DFT results

tetragonal LiBa4CuC2O10 [I-42m] / PBEsol / lowest optical-branch frequency at the BZ center (negative for an imaginary mode): 56.85 1/cm
triclinic Be2ScWS3O3 [P1] / PET-OMAD-S (machine-learned potential) / lowest optical-branch frequency at the BZ center (negative for an imaginary mode): 98.18 1/cm
Ta2TiN3 [Amm2] / PBEsol / lowest optical-branch frequency at the BZ center (negative for an imaginary mode): 130.7 1/cm / λe-ph: 0.311 / mean free path of electrons at 300 K: 5.348 nm
cubic MgYPdAg [F-43m] / PBEsol / lowest optical-branch frequency at the BZ center (negative for an imaginary mode): 72.20 1/cm / λe-ph: 0.674 / mean free path of electrons at 300 K: 4.807 nm
baddeleyite-type TaNO, under biaxial strain of +1% in the (001) plane / r2SCAN / lowest optical-branch frequency at the BZ center (negative for an imaginary mode): 123.9 1/cm / mean electronic dielectric constant ε∞: 7.886 / long-wavelength index of refraction (isotropic average): 2.808
tetragonal LaLuCu2O2Se2 [P4mm], under biaxial strain of -1% in the (100) plane / r²SCAN+D4 / lowest optical-branch frequency at the BZ center (negative for an imaginary mode): 53.54 1/cm / mean electronic dielectric constant ε∞: 7.357 / long-wavelength index of refraction (isotropic average): 2.712
trigonal RuCu3Ni2 [P3m1] / PET-OMat-S (machine-learned potential) / lowest optical-branch frequency at the BZ center (negative for an imaginary mode): 57.89 1/cm
orthorhombic MgHgBeS3 [Imm2] / PBEsol / lowest optical-branch frequency at the BZ center (negative for an imaginary mode): 37.57 1/cm / mean electronic dielectric constant ε∞: 6.086 / long-wavelength index of refraction (isotropic average): 2.467
WFe2Ni [P4/mmm], at 7.5 GPa / PET-OMat-S (machine-learned potential) / lowest optical-branch frequency at the BZ center (negative for an imaginary mode): 158.3 1/cm
monoclinic Mg2CoZn2Hg [C2/m] / HSE06 / lowest optical-branch frequency at the BZ center (negative for an imaginary mode): 52.85 1/cm
trigonal Pt2CuAl2 [P3m1] / EAM (force field) / lowest optical-branch frequency at the BZ center (negative for an imaginary mode): 50.08 1/cm
trigonal HfPtS4 [P-3m1], +2% (0001) biaxial strain, out-of-plane dimension fixed / r²SCAN+D3(BJ) / lowest optical-branch frequency at the BZ center (negative for an imaginary mode): 24.64 1/cm
ZrZnPb2 [P4/mmm], at 1.5 GPa / HSE12s+SOC / lowest optical-branch frequency at the BZ center (negative for an imaginary mode): 54.90 1/cm
orthorhombic Na2TiSe3 [Imm2] / r2SCAN / lowest optical-branch frequency at the BZ center (negative for an imaginary mode): 39.24 1/cm / mean electronic dielectric constant ε∞: 4.154 / long-wavelength index of refraction (isotropic average): 2.038
tetragonal Ga4BAs5 [I-4m2] / PBEsol / lowest optical-branch frequency at the BZ center (negative for an imaginary mode): 59.11 1/cm
cubic BaCoIn3 [Pm-3m] / PBEsol / lowest optical-branch frequency at the BZ center (negative for an imaginary mode): 68.03 1/cm
monoclinic Ga4AlAs3N2 [C2], at p = 8 GPa / r2SCAN / lowest optical-branch frequency at the BZ center (negative for an imaginary mode): 109.8 1/cm
monoclinic PtAuBi3 [P21/m] / PBEsol / lowest optical-branch frequency at the BZ center (negative for an imaginary mode): 31.15 1/cm
orthorhombic BaGe2F6 [Immm] / r2SCAN / lowest optical-branch frequency at the BZ center (negative for an imaginary mode): -117.2 1/cm / mean electronic dielectric constant ε∞: 2.803 / long-wavelength index of refraction (isotropic average): 1.674
triclinic Mg4Sn3GeSb8 [P1] / PET-OMAD-S (machine-learned potential) / lowest optical-branch frequency at the BZ center (negative for an imaginary mode): 28.00 1/cm
orthorhombic PtGe, under biaxial strain of -0.75% in the (100) plane / SevenNet-0 (machine-learned potential) / lowest optical-branch frequency at the BZ center (negative for an imaginary mode): 18.46 1/cm
CuBC4N4 [P-43m], -4.5% uniaxial strain along [001] / PBEsol / lowest optical-branch frequency at the BZ center (negative for an imaginary mode): 86.22 1/cm / mean electronic dielectric constant ε∞: 3.280 / long-wavelength index of refraction (isotropic average): 1.811 / birefringence n∥ − n⊥ relative to the optic axis: -0.050
trigonal Ba3Al3Ge2SbO14 [P321] / r2SCAN / lowest optical-branch frequency at the BZ center (negative for an imaginary mode): 86.93 1/cm / mean electronic dielectric constant ε∞: 3.142 / long-wavelength index of refraction (isotropic average): 1.772 / birefringence n∥ − n⊥ relative to the optic axis: -0.004
tetragonal ordered In0.75Ga0.25N [I-42m] / PBEsol / lowest optical-branch frequency at the BZ center (negative for an imaginary mode): 125.2 1/cm / lattice thermal conductivity at 300 K, averaged over x, y and z: 62.47 W m-1 K-1 / lattice thermal conductivity perpendicular to the c axis at 300 K: 63.90 W m-1 K-1 / κph ∥ c at 300 K: 59.61 W m-1 K-1 / directionally averaged lattice thermal conductivity at 300 K without isotope scattering: 63.59 W m-1 K-1